{"compound": "zinc-blende cadmium monosulfide", "system": "Li interstitial", "method": "r2SCAN with HSE06 band edges", "remark": "a lower state may be missing", "maximum stable charge state [e]": 1, "lowest stable net charge [e]": 0.00}
{"compound": "substitutional Si on the Sn site in a freestanding puckered SnS monolayer", "method": "HSE06 hybrid DFT", "remark": "the defect holds the carrier little better than the perfect sheet does; the same atoms are lower as another defect; one charge is never the lowest in HSE06 (negative U); such values missed their lab check", "(0/1−) defect level above the top of the valence band [eV]": 2.37, "(0/1−) defect level below the bottom of the conduction band [eV]": -0.14, "ε(0/-1) vs. vacuum [eV]": -2.84}
{"compound": "SiC (carborundum)", "space_group": "P63mc", "system": "Be_Si at the Si core of the basal-plane 30° Shockley partial dislocation, 4H polytype, Burgers vector 1/3⟨1-100⟩, line along ⟨11-20⟩, glide plane (0001), core structure: glide set, with its core atoms paired along the line, one defect per 12.3 Å of line", "method": "r2SCAN meta-GGA", "nearest-neighbour distance of Be in the bulk, charge state -2 [angstrom]": 1.90, "Löwdin charge of Be in the bulk, charge state -2 [e]": 1.51}
{"compound": "hydroxylated wurtzite ZnO(0001), with 5.6 bridging OH per nm²", "system": "surface O atom (bonded to H and Zn, and to C of the adsorbate; donating an H bond to O; 0.6 Å above the adsorbate-free surface's top heavy atom) beside intact adsorbed HCOOH, coverage 0.92 per nm²", "method": "r2SCAN ΔSCF on r2SCAN+rVV10 geometries", "remark": "the slab has an unscreened polarization field; the slab's own field lowers the top's lines by roughly 0.2 eV against the substrate's; at best metastable, as a reacted form is lower; a bond of the surface opens", "O 1s BE (vs. E_vac of the adsorbate-free surface, one-point calibration to experiment) [eV]": 535.79, "O 1s core-level shift with respect to the substrate line [eV]": 2.51, "O 1s CLS in the initial-state approximation, relative to the substrate peak [eV]": 1.24}